Calculated properties

## Al (Fm-3m, cubic), relaxed [111] tensile loading at a fixed hydrostatic pressure of 4 GPa, with the pressurized crystal as the stress and strain reference
r2SCAN results
transverse strain (perpendicular to the load and to [1-10], at 15% tensile strain): -2.6 %

## the fourth transition state in the aqueous cleavage of the Si-O bond of SiF3-OGe(OH)3 (a cluster model of SiGe's oxide) by HF with H3O⁺, 3 further explicit waters, etchant at 1 mol/L, its parts already together, associative path; at this point: Si-O breaks
ωB97M-V/SMD//B3LYP-D4 results
Si-O Wiberg bond order (bond to the leaving group): 0.04
intrinsic atomic orbital charge on the central Si: 2.07 e
intrinsic atomic orbital charge on the leaving O: -0.84 e

## organosilicate glass (SiCOH) with one methyl group to three Si (modelled as Si30C10O55H30), reaction Si-CH3 + HCl → Si-Cl + CH4 of one molecule with one Si-CH3 bond, at one 1.84 Å bond picked for a low transition state, with the attacked Si bonded to 3 O and 1 C, and the leaving C to 3 H and 1 Si at angles of 111°, 111° and 111° to the bond, in the product
r²SCAN+rVV10 results
remark: the glass is a bond-switching model
distance from the attacked Si to the molecule's Cl: 2.03 Å

## substitutionally doped 2H-MoSe<sub>2</sub> (P63/mmc, Nb on Mo, site fraction 12.5%, N_Nb = 2.0×10²¹ cm⁻³), bulk layered compound, periodic impurities in the neutral charge state, lattice vectors from r2SCAN+rVV10 before doping, SOC off
r²SCAN on r²SCAN+rVV10 geometries results
remark: the same calculation in HSE06 missed its lab check; the sampled k-points may miss some valleys
optical effective mass of the holes: 1.00 m_e
unscreened plasma energy: 1.67 eV

## free-standing (101) slab of polar orthorhombic (Pca21) HfO<sub>2</sub> with 5 cation layers, without surface passivation, polar axis along [001]
HSE06 on r²SCAN+rVV10 geometries results
remark: not checked against measurements; it may have no barrier to the lower form; only metastable; the k-mesh can miss a band edge
ionisation energy (polarization's positive face): 6.05 eV
ionisation energy (polarization's negative face): 7.31 eV
electron affinity (polarization's positive face): 1.61 eV
electron affinity (polarization's negative face): 2.87 eV
calculated band gap (counting any surface states): 4.44 eV

## W(CO)6 adsorbed on hydroxylated anatase TiO2(001), with 4.7 terminal OH per nm², coverage 0.78 per nm², intact
r²SCAN+rVV10 results
remark: not checked against measurements; the real surface's reconstruction is left out
adsorption energy (negative if bound): -0.59 eV

## gaseous TeOF2, name: difluorooxotellurium
B2GP-PLYP-D3(BJ)//ωB97X-D3(BJ) results
remark: not checked against measurements
vertical ionization energy: 11.66 eV
adiabatic ionization energy: 11.16 eV
vertical electron affinity: 0.52 eV
anion vertical detachment energy: 3.34 eV

## am-InGaZnO<sub>4</sub>, Zn atom (bonded to 3 O at 1.89 to 1.93 Å), defect-free, melt-quenched sample 1
r²SCAN with semicore states results
remark: such values missed their lab check; a learned potential made the glass
quadrupole coupling C_Q of ⁶⁷Zn: 52.4 MHz